Calculated properties

## MgSn2O3 [Cmcm, No. 63], temperature: 300
Boltzmann equation in PET-MAD, on a structure that the potential relaxed and DFT didn't results
direction-averaged lattice thermal conductivity at 300 K from the phonon BTE with a machine-learning interatomic potential: 6.65 W m-1 K-1
lattice thermal conductivity along the most conductive direction at 300 K from the Boltzmann transport equation with a machine-learned potential: 10.92 W m-1 K-1
smallest principal value of the MLIP-based BTE lattice thermal conductivity tensor at 300 K: 2.51 W m-1 K-1
max-to-min anisotropy ratio of the phonon thermal conductivity at 300 K from BTE calculations with a machine-learned force field: 4.35
isotopically pure mean κL at 300 K (MLIP, BTE): 6.77 W m-1 K-1
avg. phonon linewidth/frequency (300 K, BTE, ML potential): 2.54 %